First-principles data

Task: estimate the r2SCAN+rVV10 result for LaY2Te3 (P-3m1).
Answer: Vzz(La) -0.64 ×10²¹ V/m², EFG asymmetry parameter η at the La site 0.00, La quadrupolar coupling constant CQ (absolute value) 3.19 MHz, maximum lanthanum nuclear quadrupole resonance (NQR) frequency 0.683 MHz and Vzz(Y) -0.01 ×10²¹ V/m²